DFT results

Q: What does GGA-PBE give for CaCoOS [#63]?
A: The net magnetization is 0.7 Bohr magnetons per atom.

Q: What does PBE+U give for CaVF5 (calcium vanadium fluoride) [#15]?
A: The net magnetization is 0.0 Bohr magnetons per atom.

Q: What does GGA-PBEsol give for a 2D sheet of GeMoTe3 (remark: doubtful)?
A: The net magnetization is 0.0 Bohr magnetons per atom.

Q: What does PBE+U give for K3V2SbO6 [#12]?
A: The net magnetization is 0.0 Bohr magnetons per atom.